Computed values

Crystal; Symmetry; System; expt.; Functional; Remark; Calculated minimum direct band gap [eV]
WO3; No. 129; (001) in-plane biaxial strain of -1.6%; unstrained WO3 (P21/c): smallest direct gap 3.5 eV (direct optical gap, photoelectrochemical); HSE06@PBE; -; 2.249
Zn3S2Se; No. 156; -; -; DFT-r2SCAN; -; 2.009
La2S2Te; No. 139; -; -; HSE06@PBE; -; 2.088
CsGeI3; R3m; -; band gap 1.63 eV; GW (G0W0 from PBE); -; 0.803
ordered Si0.5Ge2.5N4; No. 6; (001) in-plane biaxial strain of -1.5%; -; DFT-r2SCAN; -; 3.143
AlB7P8; Pmm2; -; -; SCAN; -; 0.826
Al2InP2As; No. 44; fixed GaAl2P2As cell; -; HSE06@PBE; -; 2.199
AlLaSrO4; No. 107; -; -; DFT-PBEsol; -; 3.216
ordered AlP0.25As0.75; No. 8; -; -; rSCAN; -; 2.074
Hf3ZrSe8; P-42m; -; -; DFT-HSE06; -; 1.164
Ba3CdNb2O9; P-3m1; -; -; DFT-PBE; -; 3.144
GaTe; -; 2D sheet; -; HSE06@PBE; -; 2.731
TlScS2; No. 194; (10-10) in-plane biaxial strain of -1%; -; DFT-HSE06; -; 2.545
In2SrSbP; No. 186; uniaxial [0001] strain of +0.5%; -; PBE0@PBE; doubtful: the step to a band edge, which was taken from another method's bands, may not hold here; 0.524
SnCaNa2O4; No. 12; (010) in-plane biaxial strain of +1.6%; -; HSE06@PBE; -; 3.630
ordered Hf0.5Ti0.5S2; No. 164; (0001) in-plane biaxial strain of -2%; -; optB88-vdW; -; 0.484